With r2SCAN, we obtain for interstitial Cd in CuGa5O8 in F-43m (remark: with one Cu atom pushed out of its site) a V(host + one Cd atom) − V(host) of 27.7 Å3.
Calculations on a Cd_i center in Ti3SiN in Cmcm, orthorhombic with r2SCAN yield a V(host + one Cd atom) − V(host) of 28.4 Å3 and a M_tot(host cell + one Cd atom) − M_tot(host cell) of 0.00 μ_B.